thermal ALD of TiSi2 on Si/Ti-terminated C54-TiSi2(131) (axes a < b < c) from Ti(CH3)Cl3, then SiH4, doses: 10 Pa for 2 s then 100 Pa for 10 s, with 5 s purges by a mean-field microkinetic model on RPBE//rev-vdW-DF2 (worse than guessing on published processes) (remark: this model missed its lab check; growth from the precursor alone may be false; the model has no sink for the precursor's carbon, so any that stays limits growth; saturation is unsure, as dense layers rebuild the surface; no growth of TiSi2, with solid C favoured; that may be false, as this functional puts deposition too far uphill) => net Si gain per ALD cycle at a substrate temperature of 100 °C 0.00 atoms/nm², net Ti gain per ALD cycle at a substrate temperature of 100 °C 0.00 atoms/nm², net Si gain per ALD cycle at a substrate temperature of 200 °C 0.013 atoms/nm², net Ti gain per ALD cycle at a substrate temperature of 200 °C 0.0063 atoms/nm², net Si gain per ALD cycle at a substrate temperature of 300 °C 0.00 atoms/nm², net Ti gain per ALD cycle at a substrate temperature of 300 °C 0.00 atoms/nm²
Ge(100)-(2×1), with one Cl on each dimer atom, etch step (*Ge)2GeCl2 + H2O(g) → (*Ge)GeCl2(OH) + *GeH (H2O breaking the Ge-Ge back bond; once the site has reacted with 1 Cl2), 1.28 nm² cell by r2SCAN+rVV10 (remark: includes the strain of a crowded layer; the saddle covers only a later part of the step) => dipole change Δμ per cell along the outward surface normal (TS minus starting surface) 0.10 e Å, Hirshfeld partial charge on the reacting oxygen in the transition state -0.20 e, Hirshfeld partial charge on the reacting hydrogen in the transition state 0.02 e
HZO (HfZrO4) in Pc, monoclinic, nearest-neighbor C_O–Ta_Hf pair, polar ortho. phase, Hf and Zr (001) planes stacked alternately, O site of coordination number 3, net charge +3, C1 defect symmetry by PBEsol at r2SCAN's lattice => mean C–O distance (defect C to 2 O neighbours) 1.487 Å
La2O3 (amorphous), reaction La-O + NH3 → La-NH2 + H-O of one molecule with one La-O bond, one representative scissile bond (2.46 Å), attacked La centre bound to 7 O, leaving-group O bound to 4 La at 104°, 106° and 135° to the scissile bond by r2SCAN+rVV10 (remark: barely checked against measurements; a learned potential made the glass; other bonds change too; probably about 0.2 eV too low, to judge by coupled cluster on molecules; the search is unsure in glasses with a metal; includes the molecule's move from another atom, where it may react more easily; the attacked bond doesn't fully break) => energy barrier relative to the most stable pre-reaction complex at the bond 1.15 eV
α-cristobalite SiO2(101) with 2.4 OSiMe3 and 2.4 OH per nm², reaction O-H* + AlMe3 → O-AlMe2* + CH4 (first ligand exchange), 1.63 nm² cell by HSE06-D3(BJ)//r2SCAN+rVV10 => computed thin-slab band gap including surface states before the reaction 6.73 eV, highest occupied orbital energy E_HOMO of the unreacted slab (vacuum level at zero) -7.51 eV, vacuum-aligned lowest empty level of the slab before the surface reaction -0.79 eV, computed band gap of the thin slab at the transition state (surface states included) 5.92 eV, computed thin-slab band gap including surface states after the reaction and removal of any gaseous product 6.12 eV, E_HOMO − E_vac of the slab after the reaction step with any gaseous product removed -6.85 eV
aqueous reaction with reactants SiH2F(SiH3) and S(O)2(OH)(OOH) and products SiH2F(OSiH3) and H2SO4, 1 M undissociated species in pure water, implicit solvent only by PBE0-D3(BJ)/SMD//B3LYP-D4 (remark: checked against only a few measurements) => Δ_rG(25 °C) -531.3 kJ/mol
wurtzite aluminum nitride, nearest-neighbor Ti_Al–Y_Al pair, charge +1, atom: N with 1 Ti at 1.88 Å, 2 Al at 1.89 Å and 1 Y at 2.20 Å, 1.9 Å from the defect by PBEsol ΔSCF on r2SCAN geometries (remark: such values missed their lab check) => N 1s core-level shift relative to the perfect crystal 0.46 eV
Bi at the Σ19 (331)[1-10] symmetric tilt grain boundary in fcc Cu, substituting for Cu 0.9 Å from the boundary plane, one solute atom per 1.11 nm² by r²SCAN (remark: this method missed its lab check) => E_seg relative to a substitutional site in bulk Cu (negative if bound) -0.42 eV
α-alumina in R-3c, rhombohedral, Ti_i by DD-RSH-CAM (remark: a lower state may be missing; this method missed its lab check) => lowest stable net charge -4 e
dissociation of adsorbed Ir(MeCp)(cyclo[CH2CH2CHCHCH2CHCHCH]) into adsorbed Ir(MeCp) and adsorbed cyclo[CH2CH2CHCHCH2CHCHCH] on iridium(100) by optB88-vdW//rev-vdW-DF2 (remark: the same calculation in rev-vdW-DF2 missed its lab check; an adsorbate's ring lies on the surface, and has nearly left its metal; close to its periodic image, so may depend on the cell's size; DFT didn't follow the whole path) => activation energy from the adsorbed reactant 1.04 eV
V_O near the orthorhombic HfO2(100)/amorphous SiO2 interface, 1.9 Å into the amorphous SiO2 from interface 1, total charge +1, reaction: Si-H-Si → Si-Si + H on a nearby anion by HISS + transition-state theory with a kT/h prefactor (remark: one path at one site in one model; not checked against measurements) => base-10 logarithm of the zero-point-corrected forward rate in s⁻¹ at 125 °C -9.7, base-10 logarithm of the zero-point-corrected forward rate in s⁻¹ at 400 °C -0.2, log10 k_−1 (k_−1 in s⁻¹, reverse step, ZPE-corrected) at 125 °C -33.6, log10 k_−1 (k_−1 in s⁻¹, reverse step, ZPE-corrected) at 400 °C -14.4
amorphous oxide of In and Ga in the atomic ratio 1:1, O atom (bonded to 2 In and 1 Ga; 2.29 Å from the defect) at an O vacancy holding two H (charge +2; as one H on metal and a hydroxyl; the missing O was bonded to 3 Ga; nearest metals Ga at 1.9 Å, Ga at 2.0 Å, Ga at 2.4 Å, In at 3.3 Å and Ga at 3.3 Å) by HSE06 on r2SCAN geometries (remark: such values missed their lab check; a learned potential made the glass) => ¹⁷O quadrupolar coupling constant C_Q -3.77 MHz